Computed values

tantalum tetraboride (TaB4) (space group No. 12) / r2SCAN meta-GGA / magnetic moment per atom 0.0 μB/atom
TcK2Br6 (space group No. 128) / r2SCAN+rVV10 / magnetic moment per atom 0.0 μB/atom
Mn4As2Te (space group No. 166) / r2SCAN+rVV10 / magnetic moment per atom 0.0 μB/atom
caustic soda (NaOH) (space group No. 160) / r2SCAN+D3 / magnetic moment per atom 0.0 μB/atom
Ta2YB2 (space group No. 65) / r2SCAN meta-GGA / magnetic moment per atom 0.0 μB/atom
TlPb2SbTe4 (space group Cmmm) / r2SCAN meta-GGA / magnetic moment per atom 0.0 μB/atom
RuSc2Ge2 (space group No. 12) / r2SCAN meta-GGA / magnetic moment per atom 0.0 μB/atom
SnYP2 (space group No. 129) / r2SCAN meta-GGA / magnetic moment per atom 0.0 μB/atom
Ni3PbO6 (space group No. 12) / r2SCAN+rVV10 / magnetic moment per atom 0.0 μB/atom
alpha-PdTi / r2SCAN meta-GGA (remark: the magnetic order is undecided) / magnetic moment per atom 0.0 μB/atom
PbZnCa (space group No. 186) / r2SCAN meta-GGA / magnetic moment per atom 0.0 μB/atom
CuMn2F6 (space group Cmc21) / r2SCAN+U / magnetic moment per atom 1.0 μB/atom
Ag3BO3 (space group R32) / r2SCAN meta-GGA / magnetic moment per atom 0.0 μB/atom
CrK2Cl4F (space group No. 123) / r2SCAN+U / magnetic moment per atom 0.0 μB/atom
mercury(II) telluride (HgTe) (space group No. 221) / r2SCAN+D4 / magnetic moment per atom 0.0 μB/atom
BaRh3Pb6 (space group Cmcm) / r2SCAN meta-GGA / magnetic moment per atom 0.0 μB/atom
BeK2S2 (space group No. 72) / r2SCAN meta-GGA / magnetic moment per atom 0.0 μB/atom
Ga4Ni8FeLa (space group No. 140) / r2SCAN meta-GGA / magnetic moment per atom 0.0 μB/atom
Pb2Ba6AsH (space group No. 225) / r2SCAN+rVV10 / magnetic moment per atom 0.0 μB/atom
SrSiOTeSe (space group No. 19) / HSE06+D3 / magnetic moment per atom 0.0 μB/atom
URhTe (space group No. 139) / GGA-PBE / magnetic moment per atom 0.5 μB/atom
AlInLi2S4 (space group No. 82) / r2SCAN meta-GGA / magnetic moment per atom 0.0 μB/atom
W2CoNiSi2 (space group Amm2) / r2SCAN meta-GGA / magnetic moment per atom 0.0 μB/atom
zinc(II) chloride (ZnCl2) (space group No. 227) / r2SCAN meta-GGA / magnetic moment per atom 0.0 μB/atom
Mn2ThLuC2 (space group No. 93) / GGA-PBE / magnetic moment per atom 0.0 μB/atom
Ga2BaSe4 (space group No. 125) / r2SCAN meta-GGA / magnetic moment per atom 0.0 μB/atom
ReTa2 (space group No. 139) / GGA-PBE / magnetic moment per atom 0.0 μB/atom
Mn3SiO8 (space group P2) / r2SCAN+U / magnetic moment per atom 0.0 μB/atom
PbBaBr4 (space group No. 15) / r2SCAN+rVV10 / magnetic moment per atom 0.0 μB/atom
AlNiTi (space group No. 91) / r2SCAN meta-GGA / magnetic moment per atom 0.4 μB/atom
tellurium(IV) oxide (TeO2) (space group No. 14) / r2SCAN+rVV10 / magnetic moment per atom 0.0 μB/atom
tribarium diantimonide (Ba3Sb2) (space group No. 164) / GGA-PBE / magnetic moment per atom 0.0 μB/atom